Simulation summary

We ran optB88-vdW on orthorhombic InAuRhY (Pmmm, No. 47) and found that its N(E) within ~0.2 eV of EF is 0.517 states/eV per atom and its Fermi-surface average of vF is 5.915 10⁵ m/s.
We ran r²SCAN on tetragonal FeMn2Nb3 (P4/mmm, No. 123) and found that its vt (polycrystal) is 3.164 km s⁻¹ and its ΘD (elastic) is 434.6 K.
As measured, unstrained GaP (F-43m) has a refractive index of 3.31. As measured, unstrained GaP (zincblende, F-43m) has an electronic permittivity of 9.036. When hexagonal gallium phosphide (-0.75% biaxial strain in the (10-10) plane) is calculated with PBEsol (remark: doubtful), the average high-frequency dielectric constant is 10.34 and the polarization-averaged long-wavelength refractive index is 3.215.
When K4SnGeSe2Te2 (Pm) is calculated with PBEsol, the cell volume per atom is 36.6 Å³ per atom.
When tetragonal Cu4Ca4Sb3As (I4mm, No. 107) is calculated with PBEsol, the longitudinal wave speed cL in a polycrystal is 4.365 km s⁻¹, the vt (polycrystal) is 2.492 km s⁻¹ and the ΘD (elastic) is 297.2 K.
We ran vdW-DF2 on Nb2PtCu (C2/m) and found that its N(E) within ~0.4 eV of EF is 0.842 states/eV per atom.
When orthorhombic CuNa4NCl2 (Immm, No. 71) is calculated with r²SCAN, the theoretical minimum direct band gap is 1.678 eV.
When Mo2RuAl9 (P312) is calculated with AM05, the heat of formation is -0.24 eV per atom.
When PbGe5Si2 (Pmm2) is calculated with r²SCAN, the lattice parameter a is 4.074 angstrom, the cell length b is 8.142 angstrom, the c is 5.781 angstrom, the D_calc is 5.425 g/cm^3, the mean nearest-neighbor separation is 2.435 angstrom and the mean bond length at the Si site for 4-fold coordination is 2.467 angstrom.
We ran r²SCAN on orthorhombic InScN2 (Pmn21, No. 31) and found that its lowest q = 0 optical phonon frequency ν_opt (minus sign if imaginary) is 100.1 cm⁻¹, its directionally averaged lattice thermal conductivity κL at 300 K is 38.77 W/(m·K) and its isotropic average of the lattice thermal conductivity tensor at 300 K in the absence of isotopic disorder is 38.91 W/(m·K).
We ran PBEsol on tetragonal ZrCu2MgTe4 (I-42m, No. 121) and found that its lowest q = 0 optical phonon frequency ν_opt (minus sign if imaginary) is 38.54 cm⁻¹.
When tetragonal Ni2RuV (P4/mmm, No. 123) is calculated with MACE-MPA-0 (machine-learned potential), the G_VRH is 119.4 GPa, the Hill Young's modulus EH is 305.8 GPa, the elastic stiffness coefficient c11 is 337.8 GPa, the elastic stiffness coefficient c12 is 195.2 GPa, the elastic stiffness coefficient c13 is 164.2 GPa and the elastic stiffness coefficient c33 is 369.4 GPa.
We ran HSE06 on cubic AlNiCoNb (F-43m, No. 216) (at 3 GPa) (remark: doubtful) and found that its cell volume per atom is 13.2 Å³ per atom.
We ran PET-MAD-S 1.6 (machine-learned potential) on orthorhombic AgNa2F3 (Immm, No. 71) and found that its heat of formation is -2.35 eV per atom.
We ran MACE-MPA-0 (machine-learned potential) on Ti3HfAl8 (P3m1) and found that its cell volume per atom is 16.4 Å³ per atom.
When Mg2CdZnO4 (P-4m2) (+1% uniaxial strain along [001]) is calculated with PBEsol, the cell volume per atom is 12.9 Å³ per atom.
When rhombohedral CdSiF6 (R-3, No. 148) is calculated with r2SCAN+D3(BJ)-ATM, the ε(0) is 5.3.
We ran BLYP on BaLaCu2Zn2 (P-3m1) and found that its heat of formation is -0.33 eV per atom.
We ran r2SCAN+D3(BJ) on trigonal TlSiS3 (P-31m, No. 162) and found that its directionally averaged hole effective mass (harmonic mean) is 1.248 m_e.
We ran HSE06 on orthorhombic MgCaS2 (Cmcm, No. 63) and found that its heat of formation is -1.87 eV per atom.
We ran PBEsol on Sn2S5 (C2/m) and found that its directionally averaged hole effective mass (harmonic mean) is 0.532 m_e, its G_VRH is 11.92 GPa, its Hill Young's modulus EH is 29.46 GPa, its Poisson's ratio (Voigt–Reuss–Hill average) is 0.236 and its longitudinal wave speed cL in a polycrystal is 3.018 km s⁻¹.
We ran PET-OMat-S (machine-learned potential) on Ru2Pt3 (R-3m) and found that its lowest q = 0 optical phonon frequency ν_opt (minus sign if imaginary) is 48.31 cm⁻¹.
We ran rVV10 on rhombohedral Ge2STe (R3m, No. 160) (at 6 GPa) and found that its lowest q = 0 optical phonon frequency ν_opt (minus sign if imaginary) is 53.39 cm⁻¹.
Experiment gives ZnGeP2 (I-42d) a smallest direct gap of 2.34 eV (chalcopyrite, 298 K, at Gamma). When chalcopyrite-type zinc germanium phosphide is calculated with evGW0@r2SCAN, the theoretical minimum direct band gap is 2.011 eV.